| crystal | space group | case | method | remark | substitution energy E_sub [eV] |
|---|---|---|---|---|---|
| MgScNO | P4/mmm | Y on the Sc site, substitution level 1/8 | MS-B86bl | - | 0.94 |
| Ca3Pd8Au | R3m | Cu on the Au site, substitution level 1/4 | PET-OMat-S (machine-learned potential) | - | 0.73 |
| α-diarsenic tritelluride | - | S on the As site (3-fold site), substitution level 1/12 | LAK | doubtful: it includes the strain energy of another functional's geometry | 0.79 |
| Mg3MnN3 | Cmcm | P on the N site (6-fold site), substitution level 1/12 | r2SCAN+rVV10 | - | 2.84 |
| gamma-Nb4N3 | - | Ag on the Nb site (5-fold site), substitution level 1/20 | PET-MAD-S 1.6 (machine-learned potential) | - | 2.94 |
| AgAlTe2 (silver aluminum ditelluride) | I-42d | Cd on the Al site, substitution level 1/8 | mBEEF | doubtful: it includes the strain energy of another functional's geometry | 1.04 |
| Ag3BiSe4 | C2/m | S on the Se site (next to 4 Ag and 2 Bi), substitution level 1/16 | mBEEF | doubtful: it includes the strain energy of another functional's geometry | 0.11 |
| HfTiSSe3 | - | vanadium on the Ti site in a sheet, substitution level 1/6 | HSE06 hybrid DFT | - | 1.30 |